First-principles data

According to r2SCAN+rVV10, C7H11NO3S (#9) has an elastic constant C44 of 4.9 GPa, an elastic constant C55 of 3.9 GPa, an elastic constant C66 of 12.8 GPa, an elastic constant C15 of -0.2 GPa, an elastic constant C25 of 0.6 GPa and an elastic constant C35 of -1.8 GPa. According to r2SCAN+U, MnTiO3 (C2/m) has an elastic constant C11 of 112 GPa, an elastic constant C12 of 125 GPa, an elastic constant C13 of 78.3 GPa, an elastic constant C22 of 262 GPa, an elastic constant C23 of 100 GPa and an elastic constant C33 of 183 GPa. At the DFT (r2SCAN) level, Y2Rh2Si (C2/c) shows an elastic constant C46 of 11.9 GPa. At the DFT (r2SCAN) level, CaZr2Pd9 (#123) shows an elastic constant C11 of 225 GPa, an elastic constant C12 of 118 GPa, an elastic constant C13 of 113 GPa, an elastic constant C33 of 217 GPa, an elastic constant C44 of 80.5 GPa and an elastic constant C66 of 89.7 GPa. According to r2SCAN+U, ScMoO2 (#15) has an elastic constant C11 of 376 GPa, an elastic constant C12 of 83.1 GPa, an elastic constant C13 of 88.5 GPa, an elastic constant C22 of 222 GPa, an elastic constant C23 of 72.2 GPa and an elastic constant C33 of 226 GPa. According to DFT (r2SCAN), Rh3Zn2Ge (P-3m1) has an elastic constant C11 of 328 GPa, an elastic constant C12 of 158 GPa, an elastic constant C13 of 140 GPa, an elastic constant C33 of 341 GPa, an elastic constant C44 of 83.6 GPa and an elastic constant C14 of 10.7 GPa. At the r2SCAN+rVV10 level, La4As3Se (#139) shows an elastic constant C11 of 175 GPa, an elastic constant C12 of 23.0 GPa, an elastic constant C13 of 23.1 GPa, an elastic constant C33 of 175 GPa, an elastic constant C44 of 30.2 GPa and an elastic constant C66 of 30.5 GPa. At the DFT (r2SCAN) level, MnPdS4 (#74) shows an elastic constant C11 of 96.7 GPa, an elastic constant C12 of 22.0 GPa, an elastic constant C13 of 32.3 GPa, an elastic constant C22 of 87.7 GPa, an elastic constant C23 of 42.4 GPa and an elastic constant C33 of 74.8 GPa. According to DFT (r2SCAN), NbPd2Pt (#59) has an elastic constant C44 of 82.0 GPa, an elastic constant C55 of 76.6 GPa and an elastic constant C66 of 37.2 GPa. According to DFT (r2SCAN), Ti3V3Ir2 (Pmm2) has an elastic constant C44 of 85.0 GPa, an elastic constant C55 of 73.6 GPa and an elastic constant C66 of 79.5 GPa. At the DFT (r2SCAN) level, ScNiB3 (Cmcm) shows an elastic constant C11 of 377 GPa, an elastic constant C12 of 96.6 GPa, an elastic constant C13 of 88.3 GPa, an elastic constant C22 of 533 GPa, an elastic constant C23 of 79.7 GPa and an elastic constant C33 of 512 GPa. At the DFT (r2SCAN) level, Ba2SrSi6 (#191) shows an elastic constant C11 of 68.9 GPa, an elastic constant C12 of 63.3 GPa, an elastic constant C13 of 32.0 GPa, an elastic constant C33 of 99.6 GPa and an elastic constant C44 of 41.5 GPa. According to r2SCAN+rVV10, Te2SO7 (#31) has an elastic constant C44 of 28.1 GPa, an elastic constant C55 of 28.3 GPa and an elastic constant C66 of 24.0 GPa. According to DFT (r2SCAN), Li2CuW2O8 (P-1) has an elastic constant C45 of 2.6 GPa, an elastic constant C46 of -13.5 GPa and an elastic constant C56 of 8.9 GPa. At the DFT (r2SCAN) level, Rh2O3(II)-type aluminum oxide shows an elastic constant C11 of 441 GPa, an elastic constant C12 of 164 GPa, an elastic constant C13 of 159 GPa, an elastic constant C22 of 516 GPa, an elastic constant C23 of 97.8 GPa and an elastic constant C33 of 507 GPa. According to DFT (r2SCAN), ScZr5N4 (#12) has an elastic constant C46 of 1.2 GPa.